Simulation summary

HISS gives a N interstitial defect in ordered Hf0.5Zr0.5O2 (Pc) (spin-polarized, total moment 0 μB at charge state +3 and 1 μB at charge state +2, not the lowest-energy structure but a metastable one at charge state +3) a mass-weighted displacement ΔQ between the charge states (+3/+2) of 2.92 amu^½ Å and a largest displacement of an atom between the charge states (+3/+2) of 0.34 Å.
DD-r2SCAN gives a defect pair of Ba incorporated on the Hf sublattice and F incorporated on the O sublattice in monoclinic HfO2 (O site, CN = 3 (Hf), d_avg = 2.08 Å, M = 0 μB (q = +1), 1 μB (q = 0)) (remark: one charge is never the lowest (negative U)) a mass-weighted displacement ΔQ between the charge states (+1/0) of 4.60 amu^½ Å and a largest displacement of an atom between the charge states (+1/0) of 0.44 Å.
r2SCAN meta-GGA gives vanadium (V, which isn't a vacancy) on Zr's site in monoclinic ZrO2 (P21/c) (net spin 1 μB at charge +2 and 0 μB at charge +1) (remark: the same atoms are lower as another defect; one charge would lose its carrier to a band) a mass-weighted displacement ΔQ between the charge states (+2/+1) of 2.21 amu^½ Å and a largest displacement of an atom between the charge states (+2/+1) of 0.17 Å.
HSE06 hybrid DFT gives Nb incorporated on the Mg sublattice in Mg1 O1 (Fm-3m) (spin state with total moment 1 μB for defect charge +2 and 2 μB for defect charge +1) a mass-weighted displacement ΔQ between the charge states (+2/+1) of 1.08 amu^½ Å and a largest displacement of an atom between the charge states (+2/+1) of 0.11 Å.
r2SCAN meta-GGA predicts that an oxygen divacancy in α-Al2O3 (spin state with total moment 0 μB for defect charge 0 and 1 μB for defect charge -1) has a mass-weighted displacement ΔQ between the charge states (0/-1) of 2.30 amu^½ Å and a largest displacement of an atom between the charge states (0/-1) of 0.27 Å.
DD-r2SCAN predicts that Al on C's site next to a vacancy of C in C (Fd-3m) (net spin 1 μB at charge 0 and 2 μB at charge -1) has a mass-weighted displacement ΔQ between the charge states (0/-1) of 0.99 amu^½ Å and a largest displacement of an atom between the charge states (0/-1) of 0.17 Å.
HSE06 hybrid DFT gives an O monovacancy near the interface of HfO2-capped, Ga-terminated GaAs(001) (3.5 Å into the amorphous HfO2 from interface 2, the lower cation-terminated (001) face of GaAs against HfO2, at a site bonded to 2 Hf) (remark: one site in one model; one charge is only metastable; includes a wider rearrangement of the stack; the defect moves or rebonds away from this site; a lower structure may be missing; this method missed its lab check; includes rebonding) a mass-weighted displacement ΔQ between the charge states (+2/0) of 24.7 amu^½ Å.
HISS predicts that a Ru interstitial defect in 4H-SiC (spin state with total moment 1 μB for defect charge -1 and 0 μB for defect charge -2) has a mass-weighted displacement ΔQ between the charge states (-1/-2) of 2.99 amu^½ Å and a largest displacement of an atom between the charge states (-1/-2) of 0.32 Å.
HSE06 hybrid DFT predicts that Ru incorporated on the Cd sublattice in sphalerite-type CdTe (spin state with total moment 0 μB for defect charge +2 and 1 μB for defect charge +1) has a mass-weighted displacement ΔQ between the charge states (+2/+1) of 5.55 amu^½ Å and a largest displacement of an atom between the charge states (+2/+1) of 0.20 Å.
DD-r2SCAN gives F incorporated on the O sublattice in wurtzite BeO (spin state with total moment 1 μB for defect charge 0 and 0 μB for defect charge -1) (remark: one charge is never the lowest (negative U)) a mass-weighted displacement ΔQ between the charge states (0/-1) of 3.15 amu^½ Å and a largest displacement of an atom between the charge states (0/-1) of 0.55 Å.
DD-r2SCAN predicts that Cu incorporated on the In sublattice in ZB InP (spin state with total moment 2 μB for defect charge 0 and 1 μB for defect charge -1) has a mass-weighted displacement ΔQ between the charge states (0/-1) of 1.87 amu^½ Å and a largest displacement of an atom between the charge states (0/-1) of 0.07 Å.
HSE06 hybrid DFT predicts that O_i near the a-HfO2/a-Al2O3 interface (site in a-Al2O3 at 5.1 Å from interface no. 2, bound to 2 O in the +2 state and to 3 Al in the -2 state) (remark: one site in one model; includes a wider rearrangement of the stack; the defect moves or rebonds away from this site; not converged with the cell's size; this method missed its lab check; includes rebonding) has a mass-weighted displacement ΔQ between the charge states (0/-2) of 17.8 amu^½ Å.
HSE06 hybrid DFT predicts that a defect pair of Sc incorporated on the Ga sublattice and a F interstitial defect in alpha-GaN (spin state with total moment 0 μB for defect charge +1 and 1 μB for defect charge 0) (remark: the same atoms are lower as another defect; one charge is never the lowest (negative U)) has a mass-weighted displacement ΔQ between the charge states (+1/0) of 6.03 amu^½ Å and a largest displacement of an atom between the charge states (+1/0) of 1.20 Å.
HSE06 hybrid DFT gives near-interface In_Hf in an a-HfO2/a-In3GaZn2O8 stack (0.0 Å from interface 1 in a-In3GaZn2O8, coordinated by 6 O) (remark: one site in one model; involves a charge at which the stack's own anions bond to each other; this method missed its lab check; includes rebonding) a mass-weighted displacement ΔQ between the charge states (+1/-1) of 10.5 amu^½ Å.
HSE06 hybrid DFT gives interstitial O near the SiO2/4H-SiC interfaces on both polar faces (model 3) (depth 5.6 Å into 4H-SiC measured from interface 1, the (0001) Si face of 4H-SiC facing SiO2, 1 C and 2 Si bonding partners at charge +2, 4 Si at charge -2) (remark: one site in one model; its depth differs with its charge; this method missed its lab check; includes rebonding) a mass-weighted displacement ΔQ between the charge states (0/-2) of 16.2 amu^½ Å.
HSE06 hybrid DFT predicts that a defect pair of B incorporated on the Si sublattice and C incorporated on the Si sublattice in beta-Si3N4 (spin state with total moment 0 μB for defect charge -1 and 1 μB for defect charge -2) (remark: the pair isn't bound at some charges) has a mass-weighted displacement ΔQ between the charge states (-1/-2) of 3.32 amu^½ Å and a largest displacement of an atom between the charge states (-1/-2) of 0.47 Å.